| Compound | Space group | Case | Functional | Remark | Cleavage energy [J/m²] |
|---|---|---|---|---|---|
| tetradymite-type Bi$_{2}$Se$_{2}$Te | - | two-dimensional (2D) nanosheet, 3 layers | DFT-LDA | - | 0.29 |
| MgCd2Cl6 | P-31m | sheet, 1 layer | r²SCAN+D3(BJ) | - | 0.19 |
| GeBiSbTe4 | R3m, no. 160 | 2D slab, number of layers: 2 | rVV10 | - | 0.52 |
| HfSTe | P3m1 | two-dimensional (2D) nanosheet, 3 layers | PBE+D3(BJ) | - | 0.46 |
| ordered GeS$_{0.5}$Se$_{0.5}$ | P2$_{1}$/m | two-dimensional (2D) nanosheet, 4 layers | DFT-LDA | - | 0.45 |
| ruthenium iron bromide RuFeBr$_{6}$ | R3 | two-dimensional (2D) nanosheet, 1 layer | rev-vdW-DF2 | doubtful | 0.27 |
| In2SbBi | P4mm | sheet, 1 layer | PBE+D3(BJ) | - | 0.85 |
| ordered SbCl$_{1.5}$I$_{1.5}$ | P31m | two-dimensional (2D) nanosheet, 1 layer | PBE+D3(BJ) | - | 0.19 |
| BiTeI | P3m1 | two-dimensional (2D) nanosheet, 2 layers | DFT-LDA | - | 0.21 |
| HfTiN2Cl2 | P21/m | sheet, 1 layer | PBE+D3(BJ) | - | 0.25 |
| rhombohedral MoS$_{2}$ | - | two-dimensional (2D) nanosheet, 1 layer | SevenNet-0+D3(BJ) (machine-learned potential) | - | 0.52 |
| hafnium zirconium tin sulfide HfZr$_{2}$SnS$_{8}$ | Cm | two-dimensional (2D) nanosheet, 2 layers | PBE+D3(BJ) | - | 0.40 |
| ordered In$_{0.5}$Ga$_{0.5}$S | P6$_{3}$mc | two-dimensional (2D) nanosheet, 3 layers | PET-OMat-S+D3(BJ) (machine-learned potential) | - | 0.31 |
| MoSTe | R3m | two-dimensional (2D) nanosheet, 2 layers | DFT-LDA | - | 0.42 |
| 3R-WS2 | R3m | sheet, 3 layers | DFT-LDA | - | 0.29 |
| BN | P-6m2 | sheet, 2 layers | optB88-vdW | - | 0.46 |
| tantalum palladium selenide Ta$_{2}$PdSe$_{6}$ | C2/m | two-dimensional (2D) nanosheet, 1 layer | PBE+D3(BJ) | - | 0.53 |
| PdTiMoS6 | Cm, no. 8 | 2D slab, number of layers: 2 | PBE+D3(BJ) | - | 0.59 |
| ordered Sb$_{2}$Se$_{1.5}$Te$_{1.5}$ | P-1 | two-dimensional (2D) nanosheet, 1 layer | MACE-MPA-0+D3(BJ) (machine-learned potential) | - | 0.43 |
| Hf2Se3S | Cm | sheet, 1 layer | PBE+D3(BJ) | - | 0.41 |
| hafnium tantalum selenide HfTaSe$_{4}$ | C2/m | two-dimensional (2D) nanosheet, 3 layers | DFT-LDA | - | 0.35 |
| NbWS3Se | Cm | sheet, 1 layer | PBE+D3(BJ) | - | 0.54 |
| Sb$_{2}$S$_{3}$ | R-3m | two-dimensional (2D) nanosheet, 3 layers | r²SCAN+D3(BJ) | - | 0.31 |
| MoAsI | R3m | two-dimensional (2D) nanosheet, 2 layers | PBE+D3(BJ) | - | 1.17 |
| Hg2SiO4 | Fddd | sheet, 1 layer | PBE+D3(BJ) | doubtful | 0.69 |
| 3R-MoSe2 | R3m | sheet, 3 layers | PBE+D3(BJ) | - | 0.57 |
| tetragonal FeTe | P4/nmm | two-dimensional (2D) nanosheet, 4 layers | PBE+D3(BJ) | - | 0.61 |
| GaTe | R3m | sheet, 1 layer | optB88-vdW | - | 0.30 |
| ZrSnS4 | P2/m | sheet, 2 layers | r²SCAN+D3(BJ) | - | 0.31 |
| 3R-GaSe | - | two-dimensional (2D) nanosheet, 3 layers | PET-OMat-S+D3(BJ) (machine-learned potential) | - | 0.29 |
| BiVS$_{2}$Se$_{2}$ | Pm | two-dimensional (2D) nanosheet, 2 layers | PBE+D3(BJ) | - | 0.50 |
| Ge$_{2}$P$_{2}$Te | P-3m1 | two-dimensional (2D) nanosheet, 2 layers | DFT-LDA | doubtful | 0.46 |